Simulation summary

compound; space group; system; theory; remark; substitutional energy [eV]
monoclinic gallium(III) sulfide; -; substitutional tantalum impurity at the gallium site (Ta_Ga) (site 2 of 2), 1-in-12 replacement; HSE06; doubtful: it includes the strain energy of another functional's geometry; 1.40
TaWSi; Pnma, #62; substitutional molybdenum impurity at the tantalum site (Mo_Ta), 1-in-8 replacement; PBEsol; -; 0.72